Computed values

r²SCAN run on GeSe2 (space group I-42d), +3% biaxial strain in the (110) plane, other dimensions held finished: average nearest-neighbour interatomic distance = 2.383 Å, distance from germanium to the closest atom in its first coordination shell = 2.383 Å, largest Ge–ligand distance in the first coordination shell = 2.385 Å
r²SCAN run on RuRh2Al3 (space group P4/mmm), on the lattice of RuCo2Al3 finished: average nearest-neighbour interatomic distance = 2.484 Å, average of the 14 shortest interatomic distances from the Rh site = 2.670 Å
PBEsol run on monoclinic CaPN (space group P2_1/m, #11), same cell size and shape as CaAsN finished: average nearest-neighbour interatomic distance = 1.923 Å, mean distance between the P site and its first-shell neighbors = 1.659 Å
r²SCAN run on wurtzite boron phosphide (space group P6_3mc, #186), -3% equibiaxial strain in (0001), other strain components zero finished: average nearest-neighbour interatomic distance = 1.911 Å, distance from boron to the closest atom in its first coordination shell = 1.911 Å, largest B–ligand distance in the first coordination shell = 1.964 Å
r²SCAN run on tetragonal TiNbPt6 (space group P4/mmm, #123), same cell size and shape as TiNbRu6 finished: average nearest-neighbour interatomic distance = 2.710 Å, average of the 12 shortest interatomic distances from the Pt site = 2.722 Å
r²SCAN run on tetragonal CoCu5 (space group P4/mmm, #123), same cell size and shape as CoPt5 finished: average nearest-neighbour interatomic distance = 2.733 Å, average of the 12 shortest interatomic distances from the Cu site = 2.746 Å
r²SCAN run on Hf3Au6Zn2Ga (space group Immm), on the lattice of Hf3Rh6Zn2Ga finished: average nearest-neighbour interatomic distance = 2.686 Å, average of the 8 shortest interatomic distances from the Au site = 2.700 Å
r²SCAN run on orthorhombic InGa3P4 (space group Amm2, #38), same cell size and shape as InGa3As4 finished: average nearest-neighbour interatomic distance = 2.471 Å, average of the 4 shortest interatomic distances from the P site = 2.504 Å